When PbIn2O5 (Cmcm) is calculated with r²SCAN, the a-axis lattice thermal conductivity at 300 K (r2SCAN, phonon BTE) is 4.51 W/mK, the lattice contribution to the c-axis thermal conductivity at 300 K from Boltzmann transport theory at the r2SCAN level is 4.11 W/mK, the κ-weighted median phonon MFP (r2SCAN, BTE, 300 K) is 23.1 nm, the mean κ_lat at 300 K with no phonon–isotope scattering (r2SCAN phonon BTE) is 3.96 W/mK, the r2SCAN BTE 4ph share of heat-carrying phonon scattering at T = 300 K is 20.1 % and the highest principal lattice thermal conductivity (LTC) at 300 K from an r2SCAN phonon BTE calculation is 4.51 W/mK.

When tetragonal Ca₃BN₃ (P4/mmm, tetragonal) is calculated with r²SCAN, the a-axis lattice thermal conductivity at 300 K (r2SCAN, phonon BTE) is 13.23 W/mK, the b-axis lattice thermal conductivity at 300 K from the Boltzmann transport equation with r2SCAN is 13.23 W/mK, the lattice contribution to the c-axis thermal conductivity at 300 K from Boltzmann transport theory at the r2SCAN level is 5.15 W/mK, the κ-weighted median phonon MFP (r2SCAN, BTE, 300 K) is 19.2 nm, the mean κ_lat at 300 K with no phonon–isotope scattering (r2SCAN phonon BTE) is 10.78 W/mK and the r2SCAN BTE 4ph share of heat-carrying phonon scattering at T = 300 K is 17.6 %.

When tetragonal MgBeTe₂ (I4̄2d, tetragonal) is calculated with r²SCAN, the a-axis lattice thermal conductivity at 300 K (r2SCAN, phonon BTE) is 16.73 W/mK, the b-axis lattice thermal conductivity at 300 K from the Boltzmann transport equation with r2SCAN is 16.73 W/mK, the lattice contribution to the c-axis thermal conductivity at 300 K from Boltzmann transport theory at the r2SCAN level is 14.61 W/mK, the κ-weighted median phonon MFP (r2SCAN, BTE, 300 K) is 98.8 nm, the mean κ_lat at 300 K with no phonon–isotope scattering (r2SCAN phonon BTE) is 18.49 W/mK and the r2SCAN BTE 4ph share of heat-carrying phonon scattering at T = 300 K is 13.5 %.

When orthorhombic Gd₃AlO₆ (Cmc2₁, orthorhombic) is calculated with r²SCAN (remark: without scattering by spins), the a-axis lattice thermal conductivity at 300 K (r2SCAN, phonon BTE) is 4.58 W/mK, the b-axis lattice thermal conductivity at 300 K from the Boltzmann transport equation with r2SCAN is 3.71 W/mK, the lattice contribution to the c-axis thermal conductivity at 300 K from Boltzmann transport theory at the r2SCAN level is 6.07 W/mK, the mean κ_lat at 300 K with no phonon–isotope scattering (r2SCAN phonon BTE) is 4.81 W/mK and the highest principal lattice thermal conductivity (LTC) at 300 K from an r2SCAN phonon BTE calculation is 6.07 W/mK.

When rhombohedral Ti₈O₁₃ (R3̄, rhombohedral) is calculated with r²SCAN, the a-axis lattice thermal conductivity at 300 K (r2SCAN, phonon BTE) is 2.48 W/mK, the b-axis lattice thermal conductivity at 300 K from the Boltzmann transport equation with r2SCAN is 2.48 W/mK, the lattice contribution to the c-axis thermal conductivity at 300 K from Boltzmann transport theory at the r2SCAN level is 2.81 W/mK, the κ-weighted median phonon MFP (r2SCAN, BTE, 300 K) is 27.4 nm, the mean κ_lat at 300 K with no phonon–isotope scattering (r2SCAN phonon BTE) is 2.59 W/mK and the r2SCAN BTE 4ph share of heat-carrying phonon scattering at T = 300 K is 7.0 %.

We ran r2SCAN+rVV10 on orthorhombic BaIn₄Se₇ (Pmn2₁, orthorhombic) and found that its a-axis lattice thermal conductivity at 300 K (r2SCAN, phonon BTE) is 0.34 W/mK, its b-axis lattice thermal conductivity at 300 K from the Boltzmann transport equation with r2SCAN is 0.47 W/mK, its lattice contribution to the c-axis thermal conductivity at 300 K from Boltzmann transport theory at the r2SCAN level is 0.45 W/mK, its κ-weighted median phonon MFP (r2SCAN, BTE, 300 K) is 6.3 nm, its mean κ_lat at 300 K with no phonon–isotope scattering (r2SCAN phonon BTE) is 0.43 W/mK and its r2SCAN BTE 4ph share of heat-carrying phonon scattering at T = 300 K is 22.7 %.

When trigonal BaRuTeO₆ (P312, trigonal) is calculated with r²SCAN (remark: without scattering by spins), the a-axis lattice thermal conductivity at 300 K (r2SCAN, phonon BTE) is 6.45 W/mK, the b-axis lattice thermal conductivity at 300 K from the Boltzmann transport equation with r2SCAN is 6.45 W/mK, the lattice contribution to the c-axis thermal conductivity at 300 K from Boltzmann transport theory at the r2SCAN level is 3.26 W/mK, the mean κ_lat at 300 K with no phonon–isotope scattering (r2SCAN phonon BTE) is 5.44 W/mK and the highest principal lattice thermal conductivity (LTC) at 300 K from an r2SCAN phonon BTE calculation is 6.45 W/mK.

We ran r²SCAN on orthorhombic Mg₆Ge₂Si (Immm, orthorhombic) and found that its a-axis lattice thermal conductivity at 300 K (r2SCAN, phonon BTE) is 7.11 W/mK, its b-axis lattice thermal conductivity at 300 K from the Boltzmann transport equation with r2SCAN is 6.82 W/mK, its lattice contribution to the c-axis thermal conductivity at 300 K from Boltzmann transport theory at the r2SCAN level is 6.04 W/mK, its κ-weighted median phonon MFP (r2SCAN, BTE, 300 K) is 27.6 nm, its mean κ_lat at 300 K with no phonon–isotope scattering (r2SCAN phonon BTE) is 6.97 W/mK and its r2SCAN BTE 4ph share of heat-carrying phonon scattering at T = 300 K is 5.5 %.

We ran r2SCAN+rVV10 on tetragonal AgIn₃As₂Te₂ (P4̄m2, tetragonal) (remark: without scattering by electrons) and found that its a-axis lattice thermal conductivity at 300 K (r2SCAN, phonon BTE) is 2.61 W/mK, its b-axis lattice thermal conductivity at 300 K from the Boltzmann transport equation with r2SCAN is 2.61 W/mK, its lattice contribution to the c-axis thermal conductivity at 300 K from Boltzmann transport theory at the r2SCAN level is 1.30 W/mK, its mean κ_lat at 300 K with no phonon–isotope scattering (r2SCAN phonon BTE) is 2.18 W/mK and its highest principal lattice thermal conductivity (LTC) at 300 K from an r2SCAN phonon BTE calculation is 2.61 W/mK.

We ran r²SCAN on monoclinic ordered CuGaTe₁.₅S₀.₅ (C2, monoclinic) and found that its a-axis lattice thermal conductivity at 300 K (r2SCAN, phonon BTE) is 7.46 W/mK, its b-axis lattice thermal conductivity at 300 K from the Boltzmann transport equation with r2SCAN is 7.00 W/mK, its lattice contribution to the c-axis thermal conductivity at 300 K from Boltzmann transport theory at the r2SCAN level is 6.96 W/mK, its κ-weighted median phonon MFP (r2SCAN, BTE, 300 K) is 114.0 nm, its mean κ_lat at 300 K with no phonon–isotope scattering (r2SCAN phonon BTE) is 7.26 W/mK and its r2SCAN BTE 4ph share of heat-carrying phonon scattering at T = 300 K is 12.3 %.

We ran r2SCAN+rVV10 on tetragonal Al₂BiAs (I4̄2d, tetragonal) and found that its a-axis lattice thermal conductivity at 300 K (r2SCAN, phonon BTE) is 20.30 W/mK, its b-axis lattice thermal conductivity at 300 K from the Boltzmann transport equation with r2SCAN is 20.30 W/mK, its lattice contribution to the c-axis thermal conductivity at 300 K from Boltzmann transport theory at the r2SCAN level is 17.16 W/mK, its κ-weighted median phonon MFP (r2SCAN, BTE, 300 K) is 356.3 nm, its mean κ_lat at 300 K with no phonon–isotope scattering (r2SCAN phonon BTE) is 19.25 W/mK and its r2SCAN BTE 4ph share of heat-carrying phonon scattering at T = 300 K is 10.7 %.

We ran r²SCAN on CsAsTeO6 (P312) and found that its a-axis lattice thermal conductivity at 300 K (r2SCAN, phonon BTE) is 8.69 W/mK, its b-axis lattice thermal conductivity at 300 K from the Boltzmann transport equation with r2SCAN is 8.69 W/mK, its lattice contribution to the c-axis thermal conductivity at 300 K from Boltzmann transport theory at the r2SCAN level is 1.22 W/mK, its κ-weighted median phonon MFP (r2SCAN, BTE, 300 K) is 19.6 nm, its mean κ_lat at 300 K with no phonon–isotope scattering (r2SCAN phonon BTE) is 6.27 W/mK and its r2SCAN BTE 4ph share of heat-carrying phonon scattering at T = 300 K is 8.5 %.

We ran r2SCAN+rVV10 on trigonal Er₂SiBr₂ (P3̄m1, trigonal) (remark: without scattering by electrons) and found that its a-axis lattice thermal conductivity at 300 K (r2SCAN, phonon BTE) is 9.12 W/mK, its b-axis lattice thermal conductivity at 300 K from the Boltzmann transport equation with r2SCAN is 9.12 W/mK, its lattice contribution to the c-axis thermal conductivity at 300 K from Boltzmann transport theory at the r2SCAN level is 0.87 W/mK, its mean κ_lat at 300 K with no phonon–isotope scattering (r2SCAN phonon BTE) is 6.61 W/mK and its highest principal lattice thermal conductivity (LTC) at 300 K from an r2SCAN phonon BTE calculation is 9.12 W/mK.

When monoclinic Na₂ZnGeO₄ (Pc, monoclinic) is calculated with r²SCAN, the a-axis lattice thermal conductivity at 300 K (r2SCAN, phonon BTE) is 6.49 W/mK, the b-axis lattice thermal conductivity at 300 K from the Boltzmann transport equation with r2SCAN is 5.18 W/mK, the lattice contribution to the c-axis thermal conductivity at 300 K from Boltzmann transport theory at the r2SCAN level is 7.32 W/mK, the κ-weighted median phonon MFP (r2SCAN, BTE, 300 K) is 59.2 nm, the mean κ_lat at 300 K with no phonon–isotope scattering (r2SCAN phonon BTE) is 6.50 W/mK and the r2SCAN BTE 4ph share of heat-carrying phonon scattering at T = 300 K is 9.6 %.

When monoclinic Cu₂GaS₃ (Cc, monoclinic) is calculated with r²SCAN (remark: without scattering by electrons; metallic, and in good metals electrons carry most of the heat; the lattice part leaves out scattering by electrons, so may be too high), the a-axis lattice thermal conductivity at 300 K (r2SCAN, phonon BTE) is 17.11 W/mK, the b-axis lattice thermal conductivity at 300 K from the Boltzmann transport equation with r2SCAN is 16.20 W/mK, the lattice contribution to the c-axis thermal conductivity at 300 K from Boltzmann transport theory at the r2SCAN level is 18.31 W/mK, the mean κ_lat at 300 K with no phonon–isotope scattering (r2SCAN phonon BTE) is 17.18 W/mK and the highest principal lattice thermal conductivity (LTC) at 300 K from an r2SCAN phonon BTE calculation is 18.56 W/mK.

We ran r2SCAN+rVV10 on rhombohedral ordered Sn₀.₂₅Ge₀.₇₅Te (R3m, rhombohedral) and found that its a-axis lattice thermal conductivity at 300 K (r2SCAN, phonon BTE) is 2.51 W/mK, its b-axis lattice thermal conductivity at 300 K from the Boltzmann transport equation with r2SCAN is 2.51 W/mK, its lattice contribution to the c-axis thermal conductivity at 300 K from Boltzmann transport theory at the r2SCAN level is 2.03 W/mK, its κ-weighted median phonon MFP (r2SCAN, BTE, 300 K) is 10.4 nm, its mean κ_lat at 300 K with no phonon–isotope scattering (r2SCAN phonon BTE) is 2.38 W/mK and its r2SCAN BTE 4ph share of heat-carrying phonon scattering at T = 300 K is 14.4 %.